r2SCAN+U shifted to the HSE06 gap gives Fe2V4O13 (P21/c) a refractive index at long wavelengths of 2.07, an electronic permittivity of 4.30, a refractive index at 589 nm of 2.17, a birefringence at long wavelengths of 0.047, a birefringence at 589 nm of 0.048 and a Abbe number of 15.
r2SCAN shifted to the HSE06 gap predicts that CsZn4Sb3O12 (R3, #146) has a refractive index at long wavelengths of 1.90, an electronic permittivity of 3.62, a refractive index at 589 nm of 1.94, a birefringence at long wavelengths of 0.005, a birefringence at 589 nm of 0.005 and a Abbe number of 31.
r2SCAN+U shifted to the HSE06 gap gives ZnCoO3 (C2/c, #15) a refractive index at long wavelengths of 2.70, an electronic permittivity of 7.30, a refractive index at 589 nm of 3.17, a birefringence at long wavelengths of 0.307, a birefringence at 589 nm of 0.438 and an onset of direct absorption at 1 per μm of 1.94 eV.
r2SCAN+rVV10 shifted to the HSE06 gap predicts that Cs3Pm2DySe6 (C2/m, #12) has a refractive index at long wavelengths of 2.29, an electronic permittivity of 5.23, a refractive index at 589 nm of 2.44, a birefringence at long wavelengths of 0.084, a birefringence at 589 nm of 0.119 and a Abbe number of 10.